First-principles data

When the etch step (*O)SiF3 + HF(g) + H2O(g) → *OH + H2O(g) + SiF4(g) (HF breaking the last Si-O back bond, with H2O as the proton's relay; once the site has reacted with 2 HF) on amorphous SiO2 surface with 4.1 fluorine atoms per square nanometer (at the Si that starts bonded to F at 1.56, F at 1.57, F at 1.57 and O at 1.60 Å, whose 1.60 Å bond breaks, 1.45 nm² cell) is calculated with r²SCAN+rVV10 (remark: one patch of a glass that a learned potential made; one site of one small amorphous model; the surface is metastable, as it has a lower form), the post-reaction outward dipole of the simulation cell minus that of the pre-reaction surface (any gas-phase product excluded) is -0.15 e Å.